Simulation summary

1. BaPtSn in P6̄m2, no. 187: DFT (PBEsol) density 8.712 g/cc, mean nearest-neighbor separation 2.953 angstrom, cell parameter a 4.605 angstrom, c-axis length 4.681 angstrom, average of the 3 shortest interatomic distances from the Sn site 2.659 angstrom
2. Hg₂Mg₂SeSTe₂ in Pmm2, no. 25: DFT-LDA density 5.896 g/cc, mean nearest-neighbor separation 2.586 angstrom, cell parameter a 4.364 angstrom, lattice parameter b 17.59 angstrom, c-axis length 5.989 angstrom, average of the 4 shortest interatomic distances from the Mg site 2.625 angstrom